When a surface Ni atom (bonded to 4 Si, and to S of the adsorbate; 0.2 Å above the adsorbate-free surface's top heavy atom) beside intact adsorbed EtSH on bare NiSi (010) substrate (Pnma axes, b < a, c) (coverage 0.89 per nm²) is calculated with r²SCAN+rVV10 (remark: the thin slab distorts; the surface is metastable, as it has a lower form; at best metastable, as a reacted form is lower), the Ni-Si bond length (min) is 2.26 angstrom, the length of the longest nickel–silicon bond is 2.36 angstrom and the Ni–S(ads) bond length is 2.25 angstrom.